{"formula": "Fe8Co2Ga", "sg": "C2/m", "case": "(112) surface", "xc": "r²SCAN", "vacuum work function [eV]": 4.8}
{"formula": "A15 V3Ir (321)", "xc": "r²SCAN", "vacuum work function [eV]": 4.2}
{"formula": "TiV5", "sg": "C2/m", "case": "(21-1) surface", "xc": "r²SCAN", "vacuum work function [eV]": 3.7}
{"formula": "Ti3GaO", "sg": "Cmcm", "case": "(132) surface", "xc": "r²SCAN", "vacuum work function [eV]": 3.8}